DFT results

compound & space group & functional & remark & incompressibility [GPa] \\
\hline
monoclinic Ti$_2$ZrMoC$_4$ & C2/m & DFT-r2SCAN & - & 272 \\
orthorhombic ZnNi$_5$ & Cmmm & DFT-PBEsol & - & 210 \\
tetragonal HfFeIr$_2$ & P4/mmm & DFT-r2SCAN & doubtful: it relaxed to a cell whose proportions differ from the given one's by over 8% & 238 \\
hexagonal BaRu$_3$Ni$_2$ & P6/mmm & DFT-PBEsol & - & 164 \\